{"compound": "InZn3CuS5", "space_group": "P1, triclinic", "method": "Boltzmann equation in the hybrid HSE06", "share of the lattice thermal conductivity that is tunnelling between modes at 300 K by the Boltzmann equation in HSE06 [%]": 1.94, "ratio of the best direction's lattice thermal conductivity to the worst's at 300 K by the Boltzmann equation in HSE06": 1.18, "lattice thermal conductivity in its worst direction at 300 K by the Boltzmann equation in HSE06 [W/(m K)]": 10.70, "mean width of the phonons, as a share of their frequency, at 300 K by the Boltzmann equation in HSE06 [%]": 2.34, "mean lattice thermal conductivity at 300 K by the Boltzmann equation in HSE06 [W/(m K)]": 11.51, "mean lattice thermal conductivity in HSE06 at 300 K in grains of 20 nm [W/(m K)]": 1.73}
{"compound": "kesterite Ag2ZnGeS4", "space_group": "I-4", "method": "Boltzmann equation in the hybrid HSE06", "share of the lattice thermal conductivity that is tunnelling between modes at 300 K by the Boltzmann equation in HSE06 [%]": 10.00, "ratio of the best direction's lattice thermal conductivity to the worst's at 300 K by the Boltzmann equation in HSE06": 1.16, "lattice thermal conductivity in its worst direction at 300 K by the Boltzmann equation in HSE06 [W/(m K)]": 0.99, "mean width of the phonons, as a share of their frequency, at 300 K by the Boltzmann equation in HSE06 [%]": 4.00, "mean lattice thermal conductivity in HSE06 at 300 K [W/(m K)]": 1.1}
{"compound": "ZnBeGe2As4", "space_group": "I-42m, tetragonal", "method": "Boltzmann equation in the hybrid HSE06", "share of the lattice thermal conductivity that is tunnelling between modes at 300 K by the Boltzmann equation in HSE06 [%]": 0.00, "ratio of the best direction's lattice thermal conductivity to the worst's at 300 K by the Boltzmann equation in HSE06": 1.32, "lattice thermal conductivity in its worst direction at 300 K by the Boltzmann equation in HSE06 [W/(m K)]": 24.58, "mean width of the phonons, as a share of their frequency, at 300 K by the Boltzmann equation in HSE06 [%]": 0.40, "mean lattice thermal conductivity in HSE06 at 300 K [W/(m K)]": 29.79}
{"compound": "CoAl2O4", "space_group": "Fd-3m", "method": "Boltzmann equation in the hybrid HSE06", "share of the lattice thermal conductivity that is tunnelling between modes at 300 K by the Boltzmann equation in HSE06 [%]": 3.17, "mean width of the phonons, as a share of their frequency, at 300 K by the Boltzmann equation in HSE06 [%]": 0.79}
{"compound": "CrNaF4", "space_group": "P2_1/c, monoclinic", "method": "Boltzmann equation in the hybrid HSE06", "share of the lattice thermal conductivity that is tunnelling between modes at 300 K by the Boltzmann equation in HSE06 [%]": 32.38, "mean width of the phonons, as a share of their frequency, at 300 K by the Boltzmann equation in HSE06 [%]": 5.03}
{"compound": "TmKO2", "space_group": "R-3m, rhombohedral", "method": "Boltzmann equation in the hybrid HSE06", "share of the lattice thermal conductivity that is tunnelling between modes at 300 K by the Boltzmann equation in HSE06 [%]": 1.43, "ratio of the best direction's lattice thermal conductivity to the worst's at 300 K by the Boltzmann equation in HSE06": 3.11, "lattice thermal conductivity in its worst direction at 300 K by the Boltzmann equation in HSE06 [W/(m K)]": 4.13, "mean width of the phonons, as a share of their frequency, at 300 K by the Boltzmann equation in HSE06 [%]": 1.91, "mean lattice thermal conductivity in HSE06 at 300 K [W/(m K)]": 9.96}
{"compound": "GeV2O6", "space_group": "P-1, triclinic", "method": "Boltzmann equation in the hybrid HSE06", "share of the lattice thermal conductivity that is tunnelling between modes at 300 K by the Boltzmann equation in HSE06 [%]": 3.70, "mean width of the phonons, as a share of their frequency, in HSE06 at 300 K [%]": 2.0}
{"compound": "Ge2Se3", "space_group": "R-3m, rhombohedral", "method": "Boltzmann equation in the hybrid HSE06+D3", "remark": "relaxed again to a c axis 8% shorter than its try's", "share of the lattice thermal conductivity that is tunnelling between modes at 300 K by the Boltzmann equation in HSE06 [%]": 4.45, "mean width of the phonons, as a share of their frequency, at 300 K by the Boltzmann equation in HSE06 [%]": 2.02}
{"compound": "8H-SiC", "space_group": "P6_3mc, hexagonal", "experiment": "SiC (6H, P63mc): thermal conductivity 5 W/(cm K)", "method": "Boltzmann equation in the hybrid HSE06", "share of the lattice thermal conductivity that is tunnelling between modes at 300 K by the Boltzmann equation in HSE06 [%]": 0.26, "ratio of the best direction's lattice thermal conductivity to the worst's at 300 K by the Boltzmann equation in HSE06": 1.51, "lattice thermal conductivity in its worst direction at 300 K by the Boltzmann equation in HSE06 [W/(m K)]": 286.96, "mean width of the phonons, as a share of their frequency, at 300 K by the Boltzmann equation in HSE06 [%]": 0.12, "mean lattice thermal conductivity in HSE06 at 300 K [W/(m K)]": 384.3}
{"compound": "Ta3GdO9", "space_group": "P2_1/m, monoclinic", "method": "Boltzmann equation in the hybrid HSE06", "share of the lattice thermal conductivity that is tunnelling between modes at 300 K by the Boltzmann equation in HSE06 [%]": 14.00, "mean width of the phonons, as a share of their frequency, in HSE06 at 300 K [%]": 2.6}
{"compound": "CrScTeO6", "space_group": "P-31c, trigonal", "method": "Boltzmann equation in the hybrid HSE06", "share of the lattice thermal conductivity that is tunnelling between modes at 300 K by the Boltzmann equation in HSE06 [%]": 2.21, "mean width of the phonons, as a share of their frequency, at 300 K by the Boltzmann equation in HSE06 [%]": 0.84}
{"compound": "YCu2O4", "space_group": "C2/c", "method": "Boltzmann equation in the hybrid HSE06", "share of the lattice thermal conductivity that is tunnelling between modes at 300 K by the Boltzmann equation in HSE06 [%]": 2.26, "mean width of the phonons, as a share of their frequency, at 300 K by the Boltzmann equation in HSE06 [%]": 1.02}